Calculations on In2TiCl5 (space group Cm) with r²SCAN+U+rVV10 yield a field gradient Vzz (In) of -3.94 ×10²¹ V/m², a field gradient's asymmetry (In) of 0.84, a quadrupole coupling size (In) of 73.6 MHz, a highest NQR line (In) of 11.5 MHz, a field gradient Vzz (Ti) of 5.20 ×10²¹ V/m² and a field gradient's asymmetry (Ti) of 0.78.

Calculations on Ag3BiSb2S6 (space group P-1) with r2SCAN meta-GGA yield a formation energy of -0.3 eV per atom.

With r2SCAN meta-GGA, we obtain for Ta3CoN (space group P-1) an elastic constant (C11) of 361 GPa, an elastic constant (C12) of 192 GPa, an elastic constant (C13) of 175 GPa, an elastic constant (C22) of 428 GPa, an elastic constant (C23) of 174 GPa and an elastic constant (C33) of 460 GPa.

Calculations on MnP2S6 (space group C2/c) with r2SCAN meta-GGA yield a nearest neighbours (P–S) of 1.98 Å and a nearest neighbours (Mn–S) of 2.40 Å.

Calculations on CePdSn (space group Pnma) with r2SCAN meta-GGA yield a net magnetic moment of 0.0 μB per atom.

Calculations on BiMn6O8(PO4) (space group F-43m) with r²SCAN+U yield a magnetisation of 1.33 T and a spin polarisation at Fermi level of 100 %.

Experimentally, InP (F-43m) has a refractive index of 3.1 (298 K) and an electronic permittivity of 9.61 (cubic). Calculations on indium phosphide with r²SCAN+rVV10 shifted to the HSE06 gap yield a refractive index at long wavelengths of 3.02, an electronic permittivity of 9.13, a refractive index at 589 nm of 3.40, an onset of direct absorption at 1 per μm of 1.46 eV, a calculated onset above band gap of 0.04 eV and an onset of direct absorption at 10 per μm of 2.71 eV.

With r2SCAN meta-GGA, we obtain for RhCu2Zn5 (space group I4/mmm) a mean Bader basin volume (Rh) of 17.4 Å³, a mean Bader basin volume (Cu) of 12.7 Å³ and a mean Bader basin volume (Zn) of 12.2 Å³.

Calculations on Bi2ZnNiO6 (space group P21/c) with HSE06 hybrid DFT yield a calculated least direct gap of 0.79 eV.

With r2SCAN meta-GGA, we obtain for La2RhAu3Al4 (space group P-4m2) a nearest neighbours (Au–Al) of 2.53 Å, a nearest neighbours (Rh–Al) of 2.53 Å and a nearest neighbours (La–Au) of 3.35 Å.

With r²SCAN+rVV10, we obtain for RbCu2ICl2 (space group P21/m) an electrons per atom (filled shells, Rb 4p) of 6.0, a band centre from the valence band top (filled shells, Rb 4p) of -10.45 eV, an electrons per atom (filled shells, Cu 3d) of 9.8, a band centre from the valence band top (filled shells, Cu 3d) of -1.19 eV, an electrons per atom (filled shells, I 5p) of 5.4 and a band centre from the valence band top (filled shells, I 5p) of -3.27 eV.

Calculations on BaCaZnAs2 (space group Cmc21) with HSE06 hybrid DFT yield a calculated band gap of 1.1 eV.

Calculations on HfTi3Mn2 (space group P4/mmm) with r2SCAN meta-GGA yield a reflectance (450 nm) of 43 %, a reflectance (550 nm) of 43 %, a reflectance (633 nm) of 49 % and a reflectance (650 nm) of 50 %.

With r2SCAN meta-GGA, we obtain for Ba2MgAg3As4 (space group P-4m2) an absorption of a small sphere in water (400 to 700 nm) of 11 μm²/μm³ and an absorption of a small sphere in water (700 to 1350 nm) of 12 μm²/μm³.

With r²SCAN+rVV10, we obtain for CsKSn2O3 (space group R-3m) a quadrupole coupling size (K) of 4.79 MHz, a highest NQR line (K) of 2.39 MHz, a field gradient Vzz (Sn) of -21.8 ×10²¹ V/m², a field gradient's asymmetry (Sn) of 0.00, a field gradient Vzz (O) of 9.47 ×10²¹ V/m² and a field gradient's asymmetry (O) of 0.32.

With r2SCAN meta-GGA, we obtain for Sr2Pd6Sb3 (space group P-62m) an elastic constant (C11) of 122 GPa, an elastic constant (C12) of 77.6 GPa, an elastic constant (C13) of 53.7 GPa, an elastic constant (C33) of 132 GPa and an elastic constant (C44) of 25.5 GPa.

With r²SCAN+rVV10, we obtain for Pb2InUS6 (space group R3) a mean electron effective mass of 2.60 electron masses.

With r²SCAN+rVV10, we obtain for HgAu2S2 (space group C2/m) an electron mass (at 11° from [10−1]) of 0.14 m_e, an electron mass (along b) of 0.36 m_e and an electron mass (at 5° from [101]) of 1.2 m_e.

Calculations on MgAg12Zn6 (space group R-3) with r2SCAN meta-GGA yield a nearest neighbours (Ag–Zn) of 2.77 Å and a nearest neighbours (Mg–Ag) of 2.88 Å.

Calculations on Sc6ZnP2Se3 (space group C2/m) with r2SCAN meta-GGA yield a reflectance (450 nm) of 32 %, a reflectance (550 nm) of 30 %, a reflectance (633 nm) of 34 % and a reflectance (650 nm) of 35 %.

Calculations on Ag2PbMgCl6 (space group R3) with r²SCAN+rVV10 yield a mean Bader charge (Ag) of 0.62 e, a mean Bader charge (Pb) of 1.35 e, a mean Bader charge (Mg) of 1.74 e and a mean Bader charge (Cl) of -0.72 e.

With r²SCAN+rVV10, we obtain for scandium(III) telluride (space group Fddd) a hole mass (along c) of 0.31 m_e, a hole mass (along b) of 0.33 m_e and a hole mass (along a) of 0.33 m_e.

Calculations on LiAg2Cl6 (space group P21/c) with r²SCAN+rVV10 yield a formation energy of -0.8 eV per atom.

Calculations on Sc2CuAl8 (space group P4/mmm) with r2SCAN meta-GGA yield a resistivity times mean free path along worst axis of 23.4 ×10⁻¹⁶ Ω m².